Computed values

Crystal, Symmetry, System, Theory, Remark, Electron-phonon resistivity at 300 K [uOhm cm]
tetragonal SrCdSi, "I-4m2, no. 119", -, r²SCAN, -, 66.2
tetragonal ZnZr3N4, "I4/mmm, no. 139", -, PBEsol, -, 25.9
trigonal Ta2WMoP4, "P3m1, no. 156", -, PBEsol, -, 29.8
monoclinic Nb3CN2, "Cm, no. 8", -, r²SCAN, -, 24.8
hexagonal TiNiSb, "P6_3mc, no. 186", -, PBEsol, -, 57.7
cubic LiNi2Si, "Fm-3m, no. 225", -, r²SCAN, -, 6.4
LaMgPd2Zn, I-4m2, -, PBEsol, -, 18.2
Sc2HfAlN, P4/mmm, -, r²SCAN, -, 25.6
tetragonal CaPdGa2Ge, "I4mm, no. 107", -, r²SCAN, -, 17.6
tetragonal YAu2Mg2, "I4/mmm, no. 139", -, r²SCAN, -, 13.8
hexagonal PtZn3, "P-6m2, no. 187", -, PBEsol, -, 9.2
ScPt5S, P4/mmm, -, PBEsol, -, 39.2
Au2B, P63/mmc, -, r²SCAN, -, 15.9
tetragonal YScAg, "I4mm, no. 107", -, PBEsol, doubtful, 131.3
hexagonal LaPtCu4, "P-6m2, no. 187", in the SrPtCu4 lattice, PBEsol, -, 20.1
tetragonal TiAu2, "P4/nmm, no. 129", -, PBEsol, -, 14.7